Computed values

According to r2SCAN on r2SCAN+rVV10 geometries, a surface Hf atom (bonded to 6 O, and to O of the adsorbate; 1.6 Å below the adsorbate-free surface's top heavy atom; one of 2 alike) beside the adsorbed product of the step O-Si(OEt)3* + H2O → O-Si(OH)(OEt)2* + EtOH (earlier: Si(OEt)4 binds at O-H and loses OEt as EtOH) on hydroxylated monoclinic HfO2(-111) surface (2.3 terminal OH/nm², 2.3 bridging OH/nm²) (coverage 0.76 × 10¹⁴ cm⁻²) (remark: the product may have lower forms) has a Hf Bader charge (ground state) of 2.67 e and a q_Bader(Hf) with the core hole (hole charge included) of 2.83 e.

According to r²SCAN, vacancy-mediated migration of beryllium in HfN (Fm-3m) (Hf-site substitutional–vacancy pair, vacancy also on the Hf site) (remark: not checked against measurements; activation energies built on it missed their lab check) has an Em (3D) of 3.54 eV and an E_saddle,max (solute hops) − E_min (solute–vacancy pair) of 0.80 eV.

At the r²SCAN level, a nearest-neighbor Ca_Al–Ge_Al pair in α-Al2O3 (energetically preferred configuration in each charge state) (remark: the supercell may bias an open shell's anisotropy; not checked against measurements) shows a ∂E^f/∂ε_biax, (001) plane, tensile ε > 0, q = +1, EF = VBM of -311 meV/%, a rate of change of the formation energy with uniaxial-stress tensile strain along [100], q = +1, Fermi energy at the valence band edge, lowest value over orientations of -135 meV/% and a strain coefficient of the formation energy (tension positive) for uniaxial loading along [100] with free lateral relaxation, most positive over orientations, charge +1, Fermi level at EV of -92 meV/%.

At the r²SCAN level, a vacancy of O next to interstitial H in HfZrO4 (Pc) (on the O site with 2 Hf + 2 Zr neighbours at a mean 2.19 Å, net spin 0 μB at charge -1 and 1 μB at charge -2, in a metastable form at charge -2) (remark: one charge would lose its carrier to a band; the host also self-traps holes; such energies were too low in their lab check) shows a vertical emission energy for radiative hole capture at charge state -2 of 3.76 eV.

According to r2SCAN ΔSCF, an O atom (neighbours Zn at 1.88 Å (which has 3 O), Zn at 1.90 Å (4 O), Zn at 1.92 Å (4 O); 3.35 Å from the defect) at an O vacancy (charge 0; the missing O was bonded to 4 Zn; nearest metals Zn at 1.6 Å, Zn at 1.7 Å, Zn at 1.8 Å, Zn at 2.0 Å and Zn at 3.4 Å) in amorphous oxide of In and Zn in the atomic ratio 1:5 (remark: not checked against measurements; a learned potential made the glass) has an O 1s binding energy relative to the average for oxygen in the defect-free film of -0.55 eV.

According to r2SCAN on HSE06 geometries, Al on Si's site next to interstitial Li in α-quartz SiO2 (P3221) (charge -1, spin 1/2, about C1 symmetry, nucleus: O with 2 Si at 1.66 to 1.73 Å and 1 Li at 1.83 Å, 1.73 Å from the atom with the most spin) (remark: this charge is never the stable one; in a test radical the isotropic part was over 25% off the all-electron value) has a ¹⁷O isotropic hyperfine coupling constant of -163 MHz and an anisotropic part b of the ¹⁷O hyperfine interaction (A∥ = a_iso + 2b) of -30.1 MHz.

According to RPBE//r2SCAN+rVV10, the reaction NH3(g) → NH2* + H* (dissociative adsorption; NH2 goes to the Ga atom and H to the N atom) at two bonded surface atoms (bare Ga and bare N) on clean GaN(10-10), strained by +1.5% in its plane (1.35 nm² cell) (remark: r2SCAN+rVV10 missed its lab check on barriers) has an activation energy from the adsorbed state of 0.77 eV, a transition-state energy relative to the separated reactants of -0.24 eV and a reverse activation barrier Ea(rev) of 1.12 eV.

According to r2SCAN+rVV10, rhenium cluster (n = 5) on a bare GaAs(110) substrate (energetically best mounded or standing shape) has a r_min(Re-Re) within the cluster of 2.29 Å, a shortest bond length to surface Ga of 2.39 Å, a qB(cluster) of 0.54 e, a total Hirshfeld spin moment of the cluster of 0.8 Bohr magnetons and a cluster–support adhesion energy, E_adh (gas-phase cluster fixed in the adsorbed geometry as reference, positive for binding) of 11.78 eV.

At the rev-vdW-DF2 level, SiH2Cl on Co/Si-terminated CoSi(100) with preadsorbed Cp (1.9 nm⁻²) (surface cell area 1.56 nm²) shows a minimum adsorbate–surface Si–Co distance of 2.25 Å, a shortest bond from adsorbate Si to surface Si of 2.70 Å, a minimum adsorbate–surface H–Co distance of 1.58 Å, a d_max(Si-H) within the adsorbate of 1.77 Å and an intramolecular Si–Cl bond length of the adsorbed species of 2.15 Å.

At the RPBE//rev-vdW-DF2 level, the reaction C2H6* → 2 CH3* on Sc/Si-terminated ScSi(010) (axes c < a < b) shows an Ea from the adsorbed reactant of 2.37 eV and an energy of the activated complex relative to the reactant in the gas phase of 2.44 eV.

At the r2SCAN molecular dynamics level, the recoil ejection of Ti from the surface of bare TiN(100) modified by 3:1 F-for-N replacement (1.4/nm²) (out-of-plane outward kick to Ti, surface bonds 4 Ti-N and 1 Ti-F, 2.04 Å below the highest atom, 0.71 nm² cell, T 0 K) (remark: not checked against measurements; the free atom's calculated spin isn't the real one's) shows an estimated outward translational energy of the desorbed Ti atom after a recoil of 9.235 eV of 0.26 eV and an estimated outward translational energy of the desorbed Ti atom after a recoil of 12.03 eV of 3.27 eV.

At the optB88-vdW//rev-vdW-DF2 level, the reaction Ru(cymene)(tmm)* + O* → Ru(tmm)* + cyclo[C(CH(CH3)2)CH(O)CHC(CH3)CHCH]* on Ru(0001) precovered with 7.5 O per nm² (1.59 nm² cell, cymene: p-cymene, tmm: trimethylenemethane) (remark: the same calculation in rev-vdW-DF2 missed its lab check on clean surfaces' barriers; the clean surface's value is doubtful; only an estimate, as no saddle converged; the clean surface's cell may differ in width; it binds differently on the clean surface) shows a transition-state energy relative to that on the clean surface, both referenced to the gas phase of 1.07 eV.

According to r2SCAN+rVV10, the reaction I* + H* → HI(g) (recombinative desorption) at facing atoms of two dimer rows (Ge-I and Sn-H) on otherwise H-saturated Ge(001)(2×1) (2.56 nm² surface cell) (remark: this method missed its lab check on barriers; a spin crossing wasn't calculated; its electronic state is in doubt; no saddle was found) has a ΔE‡ of 2.38 eV and an energetic span δE, max(Ej − Ei) with state j after state i, desorption included of 2.38 eV.

According to harmonic transition-state theory on RPBE//rev-vdW-DF2, Al(N(CH3)2)2* + NiCl2* → Al(N(CH3)2)2Cl* + NiCl* on the Al-terminated Ni2Al3(10-11) surface has a 200 °C forward rate constant per site at unit coverages, log10(k/s⁻¹) of 4.5, a 300 °C forward rate constant per site at unit coverages, log10(k/s⁻¹) of 5.9, a 400 °C forward rate constant per site at unit coverages, log10(k/s⁻¹) of 6.8 and a log10 kb (s⁻¹ per site, unit coverages) at 300 °C of 1.3.

According to r2SCAN ΔSCF on r2SCAN+rVV10 geometries, an F atom (bonded to C; one of 3 alike) of intact adsorbed CF4 on bare monoclinic ZrO2(-111) (coverage 0.75 per nm²) (remark: its lab check passed, but had no case like this) has a F 1s core ionization energy (relative to the vacuum level of the surface with no adsorbate, calibrated using one experimental peak) of 695.13 eV.

According to HISS, near-interfacial V_O in an amorphous La2O3/HfO2 bilayer, both layers amorphous (distance to interface 1 = 5.7 Å, in a-La2O3, La coordination number 4) (remark: one site in one model; a metastable level in HSE06; the glass itself may hold the carrier; not converged with the cell's size; the same calculation in HSE06 missed its lab check) has an ε(0/-1) − E_VBM, a-La2O3 of 4.56 eV.

At the r2SCAN on HSE06 geometries level, Nb_C in cubic diamond (C) (charge -1, spin 1, about Td symmetry, nucleus: Nb with 12 C at 1.90 to 2.59 Å, part of the defect and with the most spin) (remark: transition-metal guests' couplings missed their lab check; the orbital term is left out, and may be large; in a test radical the isotropic part was over 25% off the all-electron value) shows an axial part (A∥ − A_iso)/2 of the niobium-93 hyperfine tensor of 0.00 MHz.

According to GGA-PBEsol, the band of the C-H stretch of CH bonded to two C and Si (one mode per cell) at the reacting site after the step Si-H* + CoCp2 → Si-C5H5* + CoH(C5H5) on Si(100)-(2×1), with one H on each dimer atom (1.2 nm² cell) (remark: not checked against measurements; the product may have lower forms) has an absolute IR intensity A per cell (E-field perpendicular to the surface) of 0.3 km/mol.

At the HSE level, a nearest-neighbor Ge_Si–P_Si pair in beta-N4Si3 (spin state with total moment 0 μB for defect charge +1 and 1 μB for defect charge 0) (remark: one charge is never the lowest (negative U); such values missed their lab check) shows a relaxation energy in charge state +1, from the equilibrium geometry of charge state 0 of 1.55 eV, a S (q = +1, from the q = 0 geometry) of 32, an effective mode energy in charge state +1, one-dimensional +1/0 configuration coordinate of 44 meV, a relaxation energy in charge state 0, from the equilibrium geometry of charge state +1 of 1.03 eV, a S (q = 0, from the q = +1 geometry) of 22 and an effective mode energy in charge state 0, one-dimensional +1/0 configuration coordinate of 41 meV.

At the r²SCAN level, an O atom (bonded to 2 Ga and 1 Zn; 3.81 Å from the defect) at two interstitial H from a split H2 (charge 0; as one H on metal and a hydroxyl; the metals nearest to either H are Ga at 1.6 Å, Ga at 2.4 Å, Ga at 2.5 Å, Zn at 2.8 Å and Ga at 3.0 Å) in amorphous Ga-Zn oxide (Ga:Zn = 5:1) (remark: such values missed their lab check; a learned potential made the glass) shows a C_Q (e²qQ/h) of ¹⁷O of 5.07 MHz and a quadrupole asymmetry parameter η of 0.46.

According to HSEsol, a nearest-neighbor Ca_Y–Hf_Y pair in cubic O3Y2 (Ia-3) (energetically preferred configuration in each charge state) (remark: not checked against measurements) has a ΔV_rel (q = -1, EF = EV) of -2.7 Å³ and a relaxation volume (charge state -1, electron reservoir at the CBM) of -7.0 Å³.

According to rev-vdW-DF2, the reaction TaCp(CO)2* → Ta(CO)2* + (Cp)* on N-terminated ε-TaN(10-11) (remark: a much lower path may exist) has a dTS(Ta-C), breaking bond of 2.64 Å, a transition-state imaginary-mode wavenumber with immobile slab atoms, sign dropped of 83 cm⁻¹, a net atomic Bader charges summed over the adsorbate in the transition state of -1.26 e and a zero-point energy contribution to the forward activation barrier of -0.11 eV.

According to RPBE, interstitial B at the Σ5 (210)[001] symmetric tilt grain boundary in CsCl-type NiAl (one B atom per 0.37 nm² of boundary, pulled along its normal at 0 K with the lateral lattice held, 88-site bicrystal 5.7 Å across at its narrowest with boundaries 14 Å apart) (remark: not checked against measurements; usually a few % past an instability) has a σ_ideal (peak normal tensile stress) of 16.4 GPa.

According to HSE, interstitial H near the interface of SiO2 on the polar faces of Al0.25Ga0.75N (N-face (000-1) Al0.25Ga0.75N/SiO2 interface 2, 4.8 Å on the Al0.25Ga0.75N side, bonded to 1 N in charge state +1, to 3 Al in charge state -1) (remark: one site in one model; one charge is only metastable; this method missed its lab check; includes rebonding) has an ε_vert(0→+1) − E_VBM(Al0.25Ga0.75N) of 0.12 eV, a Franck-Condon relaxation energy in charge state +1 after the vertical transition from 0 of 3.66 eV and a 1D configuration coordinate offset ΔQ, charge states +1/0 of 6.3 amu^½ Å.

At the DD-r2SCAN level, a nearest-neighbor F_O–V_Ga pair in monoclinic Ga2O3 (4 O around the Ga site (mean 1.84 Å) and 3 Ga around the O site (mean 1.91 Å), M = 3 μ_B for charge +1, 2 μ_B for charge 0, charge +1 in its metastable form) (remark: from an extrapolated curve; such barriers missed their lab check, and real ones can be far lower) shows a classical electron-capture energy barrier from the crossing of the configuration-coordinate curves, initial charge +1 of 1.20 eV.

According to HSE, an O vacancy in the interface region of SiO2 on relaxed Si0.25Ge0.75(001) (0.4-Å depth into Si0.25Ge0.75 relative to interface 2, bonded to 2 Si atoms) (remark: one site in one model; shallow levels aren't counted) has a thermodynamically stable charge state for all Fermi levels in the Si0.25Ge0.75 gap of 0.00 e.

According to r²SCAN, heavily Ti-doped 4H-SiC (P6_3mc) with 6.25% substitution on the C sublattice (3.0×10²¹ cm⁻³) (periodic supercell, dopant charge state q = 0, k site next to 4 Si, undoped r2SCAN cell parameters, site point group Cs, SOC not included) (remark: not checked against measurements; the structure may be peculiar to so small a cell) has a theoretical mean energy of the lowest Ti d level in the gap (above the valence band edge) of 0.860 eV, a theoretical bottom of the lowest Ti d level in the gap (above the valence band edge) of 0.44 eV, a theoretical top of the lowest Ti d level in the gap (above the valence band edge) of 1.15 eV, a filling of the lowest Ti d level in the gap of 100 % and a share on Ti of the lowest Ti d level in the gap of 36 %.

At the r²SCAN level, an O atom (bonded to 1 Ga and 3 Zn; 2.79 Å from the defect) at an O vacancy with one H 4.2 Å away (charge -1; as H on metal; the missing O was bonded to 1 In and 3 Zn; the metals nearest to the vacant site are Ga at 1.5 Å, In at 1.8 Å, Zn at 2.5 Å, Zn at 2.6 Å and Zn at 3.3 Å) in amorphous In-Ga-Zn-O (In:Ga:Zn = 1:1:4) (remark: not checked against measurements; a learned potential made the glass; metals trap two of the electrons, and in HSE06 such forms are almost never as stable as charge +1; without the cell's charged background, about 0.2 eV higher per unit of positive charge; with the core hole its sign may differ) shows an initial-state O 1s core-level binding energy shift relative to the O average in the defect-free film of -0.20 eV and a defect-induced initial-state shift in the O 1s binding energy of the same atom of 0.18 eV.

According to GGA-PBEsol, the interstitial C atom diffusing along the (113) twin boundary of C54-structure TiSi2 (a, b, c in order of increasing length) (remark: not checked against measurements) has a ΔEm ([1-10]) of 1.69 eV, an activation energy for in-plane migration normal to [1-10] of 1.88 eV, a lowest activation energy for migration along the boundary minus that in the bulk of 0.75 eV and a migration barrier in the easiest direction minus the bulk's, plus the segregation energy of -1.08 eV.

At the r²SCAN level, the recoil ejection of AlCl from the surface of initially bare Al(110), then modified (added Cl: 4.4 per nm²) (kick along the outward normal to the group fragment of 1 Al and 1 Cl as a whole with ligands that it shared with its neighbours, which has 7 Al-Al, 1 Al-Cl and 1 Cl-Al bonds to the surface and whose Al lies 2.12 Å below the highest atom, 0.90 nm² cell at 0 K) (remark: this method missed its lab check on differences between elements' cohesive energies) shows a frozen-atom removal energy (to take neutral fragment of 1 Al and 1 Cl far away with every atom frozen) of 2.87 eV.

According to RPBE//r2SCAN+rVV10, the reaction Ti(NMe2)3* + F* → Ti vacancy + TiF(NMe2)3(g) at a top Ti atom (originally bonded to 4 O and 2 F) on fluorinated anatase TiO2(101) (10.3 F nm⁻²) (1.16 nm² surface cell) (remark: not checked against measurements; a state may be metastable) has an energy change on desorption of the etch product of -0.04 eV.

According to rev-vdW-DF2, *NH3 + *Cl → *NH2 + *HCl on the mixed Al/Ru-terminated RuAl(110) surface (remark: this method missed its lab check) has an Ea relative to separately adsorbed reactants of 1.62 eV.